Rb4PtPdC4 (P-3m1, no. 164), (0001) plane strained biaxially by +1.5%
functional: GGA-PBEsol
lowest optical phonon frequency at Γ (imaginary shown as negative): 34.34 cm-1

carborundum (R-3m, no. 166), +1.6% uniaxial strain parallel to [11-20]
functional: SevenNet-l3i5 (machine-learned potential)
strain-induced change in total energy: 2.568 meV/atom
uniaxial stress (tension positive): 4.600 GPa

WCo2Al (Fm-3m, no. 225), spins antiparallel between neighbouring (110) planes
functional: GGA-PBEsol
DOS near EF (about ±0.4 eV): 0.866 states/eV per atom
largest atomic spin magnetic moment: 0.780 Bohr magnetons
E − E(FM start): 4.98 meV per Co atom

Na2MgSe2 (Ibam, no. 72)
functional: PET-OMat-S+D3(BJ) (machine-learned potential)
volume per atom: 24.4 Å3/atom

ordered Nb0.5Ta0.5C (P4/mmm, no. 123)
functional: rSCAN
DOS near EF (about ±0.2 eV): 0.324 states/eV per atom
mean magnitude of the group velocity on the Fermi surface: 8.856 10⁵ m/s

Na3As-type trisodium antimonide, (11-20) plane strained biaxially by +2.4%
functional: GGA-PBEsol
lowest optical phonon frequency at Γ (imaginary shown as negative): 41.81 cm-1

ordered Zr1.5Ti0.5N (Pm, no. 6)
functional: GGA-PBE
calculated density: 6.372 g/cc
⟨dNN⟩: 2.189 Å

Pd3Au (Pm-3m, no. 221), lattice parameters set to Cu3Au values
functional: PBEsol+SOC
mean magnitude of the group velocity on the Fermi surface: 3.490 10⁵ m/s

α-quartz SiO2 (P3221)
functional: MACE-MPA-0+D3(BJ) (machine-learned potential)
energy relative to the P3121 phase: 0.00 meV/atom

MgPt (P213, no. 198)
functional: GGA-PBEsol
DOS near EF (about ±0.2 eV): 0.405 states/eV per atom

vacancy-ordered double perovskite cesium hexachlorotellurate (Fm-3m, no. 225)
functional: GGA-PBEsol
lowest optical phonon frequency at Γ (imaginary shown as negative): 44.08 cm-1
mean clamped-ion dielectric constant: 3.400
long-wavelength index of refraction (isotropic average): 1.844
linear birefringence (e-ray index minus o-ray index): 0.000

CdMnO2 (R-3m, no. 166), (0001) plane strained biaxially by -1.2%
functional: r²SCAN
remark: doubtful
DOS near EF (about ±0.2 eV): 0.079 states/eV per atom
spin polarization near EF: 87.16 %